Crystal	Space group	Case	Theory	Remark	Result
Y$_2$Mn$_3$CoGa$_4$	P$\bar{4}$m2, #115	-	PBEsol+DMFT	not the ground state	largest long-lived d-shell local moment in the paramagnetic state 3.379 μB; maximum instantaneous local moment of a d shell 3.573 μB
infinite-layer SrCuO2	P4/mmm	at 2 GPa	PBEsol+DMFT	-	largest long-lived d-shell local moment in the paramagnetic state 0.170 μB; maximum instantaneous local moment of a d shell 0.754 μB; effective mass enhancement 1.643
Pd$_2$GaS$_3$	Cm, #8	-	PBEsol+DMFT	-	largest long-lived d-shell local moment in the paramagnetic state 0.080 μB; maximum instantaneous local moment of a d shell 0.867 μB; effective mass enhancement 1.096
Hf$_3$NbO$_8$	Cmmm, #65	+4.5% axial strain along [010] at fixed cross-section	PBEsol+DMFT	-	largest long-lived d-shell local moment in the paramagnetic state 0.943 μB; maximum instantaneous local moment of a d shell 1.483 μB
Ca$_3$Mn$_2$CoRu$_3$P$_6$	F222, #22	-	PBEsol+DMFT	-	largest long-lived d-shell local moment in the paramagnetic state 0.563 μB; maximum instantaneous local moment of a d shell 1.972 μB; effective mass enhancement 1.389
Ni$_3$As$_2$O$_8$	P$\bar{1}$, #2	-	PBEsol+DMFT	-	largest long-lived d-shell local moment in the paramagnetic state 1.902 μB; maximum instantaneous local moment of a d shell 1.930 μB
Sc$_3$Pd$_2$Hg	P4/mmm, #123	-	PBEsol+DMFT	-	largest long-lived d-shell local moment in the paramagnetic state 0.000 μB; maximum instantaneous local moment of a d shell 0.742 μB; effective mass enhancement 1.005
ScCuO3	R-3c	on the lattice of GdCuO3	PBEsol+DMFT	-	largest long-lived d-shell local moment in the paramagnetic state 0.171 μB; maximum instantaneous local moment of a d shell 0.958 μB; effective mass enhancement 1.422
Ba$_3$Nb$_2$TiO$_9$	P$\bar{3}$m1, #164	-	PBEsol+DMFT	-	largest long-lived d-shell local moment in the paramagnetic state 0.202 μB; maximum instantaneous local moment of a d shell 1.458 μB; effective mass enhancement 1.247
C4H24Cl2N8NiO8S4	P-1	-	PBEsol+DMFT	-	largest long-lived d-shell local moment in the paramagnetic state 1.843 μB; maximum instantaneous local moment of a d shell 1.887 μB
Mn5Fe4Ni	P4/mmm	-	PBEsol+DMFT	-	largest long-lived d-shell local moment in the paramagnetic state 3.009 μB; maximum instantaneous local moment of a d shell 3.304 μB
TiCoIrAl	P4222	-	PBEsol+DMFT	-	largest long-lived d-shell local moment in the paramagnetic state 0.624 μB; maximum instantaneous local moment of a d shell 1.565 μB; effective mass enhancement 1.940
MnFeCo$_3$Ni$_3$	Cccm, #66	-	PBEsol+DMFT	-	largest long-lived d-shell local moment in the paramagnetic state 2.895 μB; maximum instantaneous local moment of a d shell 3.239 μB
Co7Al2	P-3m1	-	PBEsol+DMFT	-	largest long-lived d-shell local moment in the paramagnetic state 1.473 μB; maximum instantaneous local moment of a d shell 1.810 μB; effective mass enhancement 3.323
Co$_3$Ga	Cmcm, #63	-	PBEsol+DMFT	-	largest long-lived d-shell local moment in the paramagnetic state 0.931 μB; maximum instantaneous local moment of a d shell 1.642 μB; effective mass enhancement 2.232
CoAl2	I4/mmm	-	PBEsol+DMFT	-	largest long-lived d-shell local moment in the paramagnetic state 0.252 μB; maximum instantaneous local moment of a d shell 1.331 μB; effective mass enhancement 1.481